Calculated properties

[r2SCAN meta-GGA] baddeleyite (ZrO2), Ca-on-Zr substitution next to a Hf-on-Zr substitution (CaZr–HfZr), defect charge of -2 (remark: such values missed their lab check): initial-state shift in O 1s core-electron binding energy (ΔCEBE) from its perfect-crystal value, for a single atom 1.0 Å from the defect center = -0.72 eV, initial-state shift in O 1s core-electron binding energy (ΔCEBE) from its perfect-crystal value, for a single atom 2.2 Å from the defect center = -0.32 eV, initial-state shift in O 1s core-electron binding energy (ΔCEBE) from its perfect-crystal value, for a single atom 2.4 Å from the defect center = -0.81 eV, initial-state shift in O 1s core-electron binding energy (ΔCEBE) from its perfect-crystal value, for a single atom 2.5 Å from the defect center = -0.33 eV, initial-state shift in O 1s core-electron binding energy (ΔCEBE) from its perfect-crystal value, for a single atom 2.8 Å from the defect center = -0.33 eV, initial-state shift in O 1s core-electron binding energy (ΔCEBE) from its perfect-crystal value, for a single atom 2.9 Å from the defect center = -0.56 eV